NiO (nickel(II) oxide) (R-3m, No. 166), Si<sub>Ni</sub>, 1 in 14
functional: DFT-PBEsol
remark: doubtful: the moment doesn't fit the electron count, so bands are partly filled on this k-mesh
total spin magnetic moment of the cell: 0.667 μB
largest local spin magnetic moment μ<sub>spin</sub>: 1.279 μB

InPd (Pm-3m, No. 221), Fe<sub>Pd</sub>, 6.25% Fe
functional: HSE12
remark: doubtful
total spin magnetic moment of the cell: 2.707 μB

BaSrRu2O6 (I-42m), Sb substituting for Ru, 1 in 6
functional: DFT-HSE06
total spin magnetic moment of the cell: 9 μB
largest local spin magnetic moment μ<sub>spin</sub>: 1.329 μB

ordered Mg<sub>0.625</sub>Zn<sub>0.375</sub>O (P2/m, No. 10), Ag<sub>Mg</sub> (site 3 of 3), 1 in 10
functional: DFT-PBEsol
total spin magnetic moment of the cell: 1 μB
largest local spin magnetic moment μ<sub>spin</sub>: 0.385 μB

Al8PAs5Sb2 (Cm), neutral As vacancy (site 4 of 5), 32-atom cell
functional: v2-sregTM
remark: doubtful
total spin magnetic moment of the cell: 0.144 μB
largest local spin magnetic moment μ<sub>spin</sub>: 0.019 μB

B3 beryllium sulfide, Br<sub>S</sub>, 6.25% Br
functional: DFT-HSE06
remark: doubtful
total spin magnetic moment of the cell: 0.250 μB
largest local spin magnetic moment μ<sub>spin</sub>: 0.012 μB

Cs<sub>3</sub>H<sub>2</sub>F (P-3m1, No. 164), neutral Li<sub>i</sub>, 24-atom cell
functional: DFT-r2SCAN
remark: doubtful: the moment doesn't fit the electron count, so bands are partly filled on this k-mesh
total spin magnetic moment of the cell: 0.768 μB
largest local spin magnetic moment μ<sub>spin</sub>: 0.030 μB

SnCoSc<sub>2</sub>O<sub>6</sub> (R3, No. 146), P<sub>O</sub> (site 1 of 2), 1 in 24
functional: DFT-PBEsol
total spin magnetic moment of the cell: 11 μB
largest local spin magnetic moment μ<sub>spin</sub>: 2.522 μB

AlVSc<sub>2</sub>O<sub>6</sub> (R3, No. 146), Zn<sub>Al</sub>, 1 in 4
functional: r2SCAN+rVV10
total spin magnetic moment of the cell: 7 μB
largest local spin magnetic moment μ<sub>spin</sub>: 1.577 μB

ordered Rb<sub>0.5</sub>Na<sub>2.5</sub>As (Immm, No. 71), neutral V<sub>As</sub>, 32-atom cell
functional: DFT-PBEsol
remark: doubtful: the moment doesn't fit the electron count, so bands are partly filled on this k-mesh
total spin magnetic moment of the cell: 0.586 μB
largest local spin magnetic moment μ<sub>spin</sub>: 0.014 μB

GaPd<sub>14</sub>Cr (P4/mmm, No. 123), neutral Cr<sub>Pd</sub> (site 2 of 5), 32-atom cell
functional: DFT-HSE06
remark: doubtful
total spin magnetic moment of the cell: 6.449 μB

CsKAs2P (Fmmm), Pb substituting for As, 1 in 12
functional: r2SCAN+rVV10
total spin magnetic moment of the cell: 1 μB
largest local spin magnetic moment μ<sub>spin</sub>: 0.126 μB

tetragonal diiron boride, Al<sub>B</sub>, 1 in 8
functional: r2SCAN+rVV10
remark: doubtful
total spin magnetic moment of the cell: 37.72 μB

Mg<sub>3</sub>V<sub>2</sub>O<sub>8</sub> (magnesium orthovanadate) (Cmce, No. 64), Hf<sub>V</sub>, 1 in 4
functional: PBEsol+SOC
total spin magnetic moment of the cell: 1 μB
largest local spin magnetic moment μ<sub>spin</sub>: 0.255 μB
largest magnitude of the atomic orbital moment μ<sub>L</sub>: 0.004 μB

rhombohedral bismuth ferrite (R3c, No. 161), Ta<sub>Fe</sub>, 1 in 6
functional: DFT-HSE06
total spin magnetic moment of the cell: 3 μB
largest local spin magnetic moment μ<sub>spin</sub>: 4.077 μB

AlIn<sub>2</sub>Sc<sub>4</sub>N<sub>7</sub> (Cm, No. 8), neutral V<sub>Sc</sub> (site 1 of 4), 42-atom cell
functional: TASK
remark: doubtful: the moment doesn't fit the electron count, so bands are partly filled on this k-mesh
total spin magnetic moment of the cell: 2.695 μB
largest local spin magnetic moment μ<sub>spin</sub>: 0.482 μB

Ba2YCu4O8 (Cmmm), Co substituting for Cu (site 1 of 2), 25% Co
functional: rev-vdW-DF2
remark: doubtful
total spin magnetic moment of the cell: 1.946 μB
largest local spin magnetic moment μ<sub>spin</sub>: 1.556 μB

HfCu<sub>2</sub>Sr<sub>2</sub>Se<sub>5</sub> (C2/m, No. 12), Co<sub>Cu</sub>, 25% Co
functional: vdW-DF-cx
total spin magnetic moment of the cell: 2 μB
largest local spin magnetic moment μ<sub>spin</sub>: 1.819 μB

RbNaMg2P2 (P4mm), neutral P vacancy (site 1 of 2), 24-atom cell
functional: DFT (LDA)
remark: doubtful
total spin magnetic moment of the cell: 0.000 μB
largest local spin magnetic moment μ<sub>spin</sub>: 0.000 μB

CaSrNI (P6<sub>3</sub>mc, No. 186), neutral V<sub>I</sub>, 32-atom cell
functional: DFT-PBEsol
remark: doubtful: the moment doesn't fit the electron count, so bands are partly filled on this k-mesh
total spin magnetic moment of the cell: 0.778 μB
largest local spin magnetic moment μ<sub>spin</sub>: 0.013 μB

ReCl<sub>2</sub>Br<sub>2</sub> (Immm, No. 71), S<sub>Cl</sub>, 1 in 12
functional: rVV10
total spin magnetic moment of the cell: 1 μB
largest local spin magnetic moment μ<sub>spin</sub>: 0.853 μB

CrPS<sub>4</sub> (chromium thiophosphate) (C2/m, No. 12), Sb<sub>P</sub>, 1 in 6
functional: MGGAC
total spin magnetic moment of the cell: 17.95 μB
largest local spin magnetic moment μ<sub>spin</sub>: 2.988 μB

Al<sub>3</sub>GaPAs<sub>3</sub> (Amm2, No. 38), neutral Ga<sub>P</sub>, 64-atom cell
functional: HLE17
total spin magnetic moment of the cell: 1.982 μB
largest local spin magnetic moment μ<sub>spin</sub>: 0.344 μB

Y<sub>2</sub>WO<sub>6</sub> (yttrium oxytungstate) (P4<sub>2</sub>/mnm, No. 136), Nb<sub>W</sub>, 1 in 4
functional: N12
remark: doubtful: the moment doesn't fit the electron count, so bands are partly filled on this k-mesh
total spin magnetic moment of the cell: 0.786 μB
largest local spin magnetic moment μ<sub>spin</sub>: 0.129 μB